DFT results

Calculations on a C atom (bonded to 3 H and C; one of 3 alike) of intact adsorbed GaEt3 on HfO$_2$(001) (monoclinic, clean surface) (surface coverage 0.95 nm⁻²) with r²SCAN+rVV10 (remark: the surface is metastable, as it has a lower form) yield a shortest bond length C-H of 1.09 Å, a longest bond length C-H of 1.10 Å, a bond length C-C of 1.53 Å and a height above the adsorbate-free surface's top heavy atom of 2.1 Å.

Calculations on a C atom (in a molecule with no bond to the surface; bonded to 2 H and 2 C; one of 2 alike) of intact adsorbed BuOH on surface-hydroxylated (0001) α-Al$_2$O$_3$ (areal density of bridging OH = 15.3 nm⁻²) (surface coverage 0.73 nm⁻²) with r²SCAN+rVV10 yield a shortest bond length C-H of 1.09 Å, a longest bond length C-H of 1.10 Å, a bond length C-C of 1.52 Å and a height above the adsorbate-free surface's top heavy atom of 3.2 Å.